First-principles data

| crystal | space group | case | functional | remark | result | measured |
|---|---|---|---|---|---|---|
| B2Cl4 | Pbca, orthorhombic | - | r2SCAN+rVV10 | - | nearest neighbours (B–B) 1.70 Å; nearest neighbours (B–Cl) 1.74 Å | - |
| EuZnCl4 | I41/a | 151Eu Mössbauer spectrum | r2SCAN+rVV10 | - | isomer shift against EuF3 (Eu) -14.4 mm/s; quadrupole coupling (Eu) -1.04 mm/s; field gradient Vzz (Eu) -0.83 ×10²¹ V/m²; field gradient's asymmetry (Eu) 0.00 | - |
| Ti6IrSn2 | P-62m, hexagonal | - | DFT (r2SCAN) | - | formation energy -0.48 eV/atom | - |
| CuZn2AlSe4 | I-42m, tetragonal | - | DFT (r2SCAN) | - | mean electron effective mass 0.15 m_e | - |
| CaPtGa2Al | Imm2, orthorhombic | - | DFT (r2SCAN) | - | quadrupole coupling size (Al) 7.15 MHz; highest NQR line (Al) 2.14 MHz | - |
| Rh3Zn | C2/m, monoclinic | - | DFT (r2SCAN) | - | nearest neighbours (Rh–Rh) 2.66 Å; nearest neighbours (Rh–Zn) 2.67 Å | - |
| SnTeSe | Pnma, orthorhombic | - | r2SCAN+rVV10 | - | plasma frequency 1.09 eV; rms Fermi velocity 3.55 ×10⁵ m/s; resistivity times mean free path 165 ×10⁻¹⁶ Ω m²; lowest plasma frequency 0.53 eV; highest plasma frequency 1.70 eV; resistivity times mean free path along best axis 74.0 ×10⁻¹⁶ Ω m² | - |
| Ti2Mn3Si | P63/mmc, hexagonal | - | DFT (r2SCAN) | metallic, and in good metals electrons carry most of the heat | bulk over shear modulus 1.02; longitudinal sound speed 6.46 km/s; transverse sound speed 4.21 km/s; mean sound speed 4.61 km/s; Debye temperature 577 K; minimum lattice thermal conductivity 1.5 W/(m K) | - |
| Mn2O(PO4) | Pnma, orthorhombic | - | r2SCAN+U | - | largest spin moment within a sphere 4.06 μB; best other order less best altermagnet -0.2 meV per magnetic atom | - |
| YNi9Cu2 | P4/mbm, tetragonal | - | DFT (r2SCAN) | - | site moments (Y) -0.08 μB | - |
| BaSnF4 | R-3m, rhombohedral | - | DFT (r2SCAN) | - | distance to the next valence band 2.46 eV | - |
| Hf3Ni2Cu4 | P-62m | - | DFT (r2SCAN) | - | interband ε2 (0.5 eV) 111; interband ε2 (0.75 eV) 70; interband ε2 (1 eV) 38; interband ε2 (1.25 eV) 32; interband ε2 (1.5 eV) 18; interband ε2 (2 eV) 15 | - |
| KTl2NbS4 | Pmn21 | - | r2SCAN+rVV10 | - | energy above hull 60 meV/atom; cohesive energy 4.03 eV/atom; density 4.43 g/cm³; formation energy with spin-orbit coupling -0.904 eV/atom | - |
| face-centered cubic Hf | - | - | DFT (r2SCAN) | - | electrons outside the atoms per formula unit 0.03 | - |
| La2Cu4Ga3Sn | P-4m2, tetragonal | - | DFT (r2SCAN) | - | absorption of a small sphere in water (400 to 700 nm) 21 μm²/μm³; absorption of a small sphere in water (700 to 1350 nm) 6.3 μm²/μm³ | - |
| Ca3Ta3NbN8 | R-3m | - | DFT (r2SCAN) | - | field gradient Vzz (Ca) -3.21 ×10²¹ V/m²; field gradient's asymmetry (Ca) 0.16; quadrupole coupling size (Ca) 3.16 MHz; highest NQR line (Ca) 0.676 MHz; field gradient Vzz (Ta) 6.21 ×10²¹ V/m²; field gradient's asymmetry (Ta) 0.01 | - |
| Y4Mo4O11 | Pbam | - | r2SCAN+U | - | largest spin moment within a sphere 1.46 μB; mean spin splitting in the top 1 eV of filled states 0.003 eV; mean spin splitting in the bottom 1 eV of empty states 0.003 eV; best other order less best altermagnet 0.0 meV per magnetic atom | - |
| C16H28N2O5S | P1, triclinic | - | r2SCAN+rVV10 | - | volume 8.5 Å³/atom | - |
| La3Co4P4 | Immm, orthorhombic | - | DFT (r2SCAN) | - | mean Bader charge (La) 1.50 e; mean Bader charge (Co) -0.12 e; mean Bader charge (P) -1.01 e | - |
| LaMg3Zn2 | C2/m | - | DFT (r2SCAN) | - | field gradient Vzz (La) 4.94 ×10²¹ V/m²; field gradient's asymmetry (La) 0.08; quadrupole coupling size (La) 24.6 MHz; highest NQR line (La) 5.26 MHz | - |
| 1T-HfS2 | P-3m1, trigonal | - | DFT (r2SCAN) | - | r2SCAN gap without the coupling 1.34 eV | band gap = 2.0 eV (indirect) |
| KTl2BiCl6 | R3, rhombohedral | - | r2SCAN shifted to the HSE06 gap + spin-orbit coupling | - | onset of direct absorption at 1 per μm 3.72 eV; calculated onset above band gap 0.01 eV; onset of direct absorption at 10 per μm 3.82 eV; direct absorption at 589 nm 0.00 per μm; efficiency of an ideal solar cell 0.5 μm thick by direct absorption 0.5 % | - |
| CdZnGa4S8 | P-4, tetragonal | - | DFT (r2SCAN) | - | distance to the next valence band 0.00 eV | - |
| CaAu6Zn | P4/mmm, tetragonal | - | DFT (r2SCAN) | - | quadrupole coupling size (Zn) 11.0 MHz; highest NQR line (Zn) 3.30 MHz | - |